tetragonal Mo5Si3 [I4/mcm], (110) surface; DFT (PBEsol); surface energy 2.64 J/m²
BaIn9Li3 [C2/m]; DFT (r2SCAN); density 6.24 g/cm³; energy above competing phases 53 meV/atom; cohesive energy 2.51 eV/atom; states at Fermi level 0.31 per eV per atom
Rb3Au3Sb2 [R-3m], (0001) surface; the study of adsorption in HSE06 (starting from r²SCAN+rVV10's structures); adsorption energy of CO by HSE06 -0.09 eV
Ba15KSn8Te24 [P1]; HSEsol; net moment 0.00 μB per atom
Ge4Sc2Ta3 [Pnma], (121) face; DFT (r2SCAN); work function 4.40 eV
CaHgO2 [R-3m]; DFT (r2SCAN); volume 17.2 Å³ per atom
Cu2SSe2Sn [Cmc2_1], (310) face; DFT (r2SCAN); surface energy 0.32 J/m²
O2SrTl2 [R-3m]; hybrid DFT (HSE06); calculated least direct gap 2.62 eV